First-principles data

Crystal	Symmetry	System	Functional	Remark	Result
Al2SbAsS6Se2	P1	-	DFT-PBEsol	-	effective mass of electrons 0.62 m_0
Sr4GeSeBr2	P2/m	-	DFT-PBEsol	-	bulk modulus K 26 GPa
MnIrCoSn	F-43m	-	DFT-PBEsol	-	near-Fermi-level density of states (DOS, window half-width ≈ 0.2 eV) 0.279 states/eV per atom; avg. Fermi velocity v_F 5.895 10⁵ m/s; spin polarisation of the electronic states near the Fermi level 88.44 %; Hill shear modulus 67.68 GPa; E_Hill 183.1 GPa; elastic constant C11 252.6 GPa
Mo3VTe8	Pmm2	-	DFT-r2SCAN	-	near-Fermi-level density of states (DOS, window half-width ≈ 0.4 eV) 0.348 states/eV per atom; spin polarisation of the electronic states near the Fermi level -11.32 %; maximum spin magnetic moment on a single atom 1.255 Bohr magnetons
AuAsS	Pca2_1	ε_biax = +3% in the (001) plane	r2SCAN+D3(BJ)	-	average volume per atom 23 Å³ per atom
Ni2Cu4SnSb7	Pm	-	DFT-r2SCAN	-	calculated bandgap 0.0 eV
C4H15B11Br6Ge	P-1	-	rVV10	-	average volume per atom 13 Å³ per atom
WMoSSe3	P2_1/m	at a pressure of 0.5 GPa	GFN1-xTB (tight binding)	doubtful: it relaxed to a cell whose proportions differ from the given one's by over 8%	effective mass of electrons 0.78 m_0
Pb3SnS4	Pmm2	ε_[010] = -2.4%, uniaxial	rev-vdW-DF2	-	unit-cell parameter a 4.085 Å; unit-cell parameter b 8.502 Å; unit cell dimension c 5.966 Å; D_calc 6.961 g/cm^3; mean distance to the closest neighbouring atom 2.876 Å; shortest Sn–neighbor distance in the first coordination shell 2.734 Å
Ba2BiSbO6	Cm	-	B3PW91	-	calculated minimum direct band gap 2.014 eV; optical transition energy (median) 7.741 eV
Pd9AuSn2	P4/mmm	-	DFT-r2SCAN	-	average volume per atom 16 Å³ per atom
Ba2Cu2CoO2Se2	I4/mmm	-	DFT-r2SCAN	doubtful	average volume per atom 18 Å³ per atom
TaNbC2	P-6m2	-	DFT-PBEsol	-	calculated bandgap 0.0 eV
Ir2Co3PtAl2	Pmmm	-	PET-OMat-S (machine-learned potential)	without LO-TO splitting	highest Γ-point phonon frequency 325 cm⁻¹
CdCr2VO6	R3	ε_[11-20] = +1%, uniaxial	DFT-r2SCAN	-	average volume per atom 10 Å³ per atom
BaFe4O7	P6_3/m	ε_[1-100] = +2.25%, uniaxial	HSE12	not the ground state	maximum spin magnetic moment on a single atom 4.250 Bohr magnetons
Pu3Ga	P4mm	-	DFT-PBEsol	-	magnetic moment 0.0 Bohr magnetons per atom
Hf2Zr2Pt3Au	Pmm2	-	DFT-HSE06	doubtful: it includes the strain energy of another functional's geometry	relative energy E_rel (reference: I4mm ordering) -12.09 meV/atom
Co3Cu5	Pmm2	-	DFT-HSE06	-	magnetic moment 0.7 Bohr magnetons per atom
Ta2NiPt	Pmm2	at 2 GPa	DFT-r2SCAN	-	average volume per atom 15 Å³ per atom
LiMgPtPb	F-43m	-	DFT (LDA)	doubtful: it includes the strain energy of another functional's geometry	enthalpy of formation -0.5 eV/atom
Cu3Se2	R32	ε_biax = +2.4% in the (0001) plane	OFR2	-	near-Fermi-level density of states (DOS, window half-width ≈ 0.2 eV) 0.758 states/eV per atom
NaTi2Cl6	P-31m	-	SevenNet-0 (machine-learned potential)	-	average volume per atom 24 Å³ per atom
thortveitite-type Mg2As2O7	-	-	TPSS	-	optical transition energy (median) 10.46 eV
CdZnAsH	R-3m	-	DFT-PBEsol	-	average volume per atom 16 Å³ per atom
CrMn2Pd	Fm-3m	-	DFT-r2SCAN	-	magnetic moment 3.1 Bohr magnetons per atom
HgInTeI	P3m1	biaxially strained by +1.6% in the (0001) plane, cell otherwise fixed	optB88-vdW	-	strain energy E_s 3.344 meV/atom; mean in-plane normal stress in the tension-positive convention 0.825 GPa
KNbO3	Pm-3m	-	AM05	-	calculated bandgap 1.4 eV
Hf4TiSe5Te5	P3m1	-1.5% uniaxial strain along [1-100]	DFT-HSE06	-	calculated bandgap 0.0 eV
Sn2SeTe	Pmn2_1	-	GW (G₀W₀@r2SCAN)	-	calculated bandgap 0.8 eV
W2Mo2Ni	P1	ε_biax = +1.5% in the (001) plane	EAM (force field)	-	average volume per atom 15 Å³ per atom
Na5CuO2Te	P4/mmm	+3.6% shear, axes [100] and [001]	DFT-PBEsol	-	directional harmonic mean hole mass ⟨1/m_h*⟩⁻¹ 1.181 m_0; strain energy E_s 0.886 meV/atom; shear component of the stress tensor 0.389 GPa